Simulation summary

Task: estimate the HSE result for Hf on La's site next to a vacancy of O in hexagonal La2O3 [P-3m1] (charge -3, spin 1, on the O site with 4 La at a mean 2.39 Å, about Cs symmetry, nucleus: La with 7 O at 2.39 to 2.82 Å, 6.58 Å from the atom with the most spin) (remark: hardly checked against measurements for such a metal; the ground state is unsure; the orbital term is left out, and may be large; the isotropic part lacks core polarization).
Answer: isotropic ¹³⁹La hyperfine coupling a 6.59 MHz and axial ¹³⁹La hyperfine coupling b (A∥ = a + 2b) -0.27 MHz